## orthorhombic YLuS3 (Cmcm)
GGA-PBEsol results
B_0: 86 GPa

## antiperovskite Ti3TlC
vdW-DF-cx results
B_0: 156 GPa

## tetragonal Sc2NbSi2 (P4/mbm)
GGA-PBEsol results
B_0: 124 GPa

## Ti2NbRu6Al3 (P-3m1)
PET-MAD-S 1.6 (machine-learned potential) results
B_0: 201 GPa

## rhombohedral Co4Pd (R-3m)
r²SCAN results
B_0: 201 GPa

## triclinic Sr2BiSbV2O10 (P1)
PET-OMat-S+D3(BJ) (machine-learned potential) results
B_0: 39 GPa

## orthorhombic RbKCuAs (Ama2)
r²SCAN results
B_0: 22 GPa

## orthorhombic Ag9Cu (Pmmm)
EAM (force field) results
B_0: 107 GPa

## ZrRhPdAl (I-4m2)
PET-OMat-S (machine-learned potential) results
B_0: 158 GPa

## monoclinic ordered Cd0.5Zn0.5Se0.75Te0.25 (C2)
PET-OMAD-S (machine-learned potential) results
B_0: 53 GPa

## monoclinic RuZnO4 (P2/c)
SevenNet-0 (machine-learned potential) results
B_0: 120 GPa

## Pt3PdCoNiSi6 (Pm)
PET-OMat-S (machine-learned potential) results
B_0: 173 GPa

## tetragonal Zr8Cu (I4/mmm)
PET-MAD-S 1.6 (machine-learned potential) results
remark: doubtful: it relaxed to a cell whose proportions differ from the given one's by over 8%
B_0: 81 GPa

## W2IrRh (P4/mmm)
GGA-PBEsol results
B_0: 342 GPa

## monoclinic TaNb6Ru7 (C2/m)
PET-OMat-S (machine-learned potential) results
B_0: 228 GPa

## Hf5Ru4Zn (P4/mmm)
GGA-PBEsol results
B_0: 189 GPa

## monoclinic ordered In0.25Al0.75P0.75As0.25 (Pm)
GFN1-xTB (tight binding) results
B_0: 67 GPa

## hexagonal CuAuO2 (P6_3/mmc)
MACE-MPA-0 (machine-learned potential) results
B_0: 128 GPa

## PtNiCu2 (P4mm)
r²SCAN results
remark: doubtful
B_0: 192 GPa

## monoclinic RhPt2Cu8 (C2/m)
GGA-PBEsol results
B_0: 198 GPa

## orthorhombic Hf2Nb2CN2 (Imm2)
GGA-PBEsol results
B_0: 253 GPa

## orthorhombic Ag2AsS3 (Imm2)
GGA-PBEsol results
B_0: 58 GPa

## monoclinic Y4GeBiTe2 (P2/m)
PET-MAD-S 1.6 (machine-learned potential) results
B_0: 53 GPa

## tetragonal Hf4NiGe (I422)
PET-OMat-S (machine-learned potential) results
B_0: 118 GPa

## cubic CaTiIrGa (F-43m)
HSE results
B_0: 137 GPa

## SrNb2O6 (C2/m)
MACE-MPA-0 (machine-learned potential) results
B_0: 85 GPa

## K4Ag2Au2Se3S (Imm2)
GGA-PBEsol results
B_0: 36 GPa

## tetragonal Sc2AgGa2 (P4/mbm)
GGA-PBEsol results
B_0: 92 GPa

## Sc2Mn2FeCo3C2 (Fmmm)
GGA-PBEsol results
B_0: 212 GPa

## Cu4In2SnSb (Pm)
GGA-PBEsol results
B_0: 89 GPa

## orthorhombic YPd3Au4 (Immm)
PET-OMat-S (machine-learned potential) results
B_0: 128 GPa

## orthorhombic Rb2PdPtO4 (Amm2)
GGA-PBEsol results
B_0: 31 GPa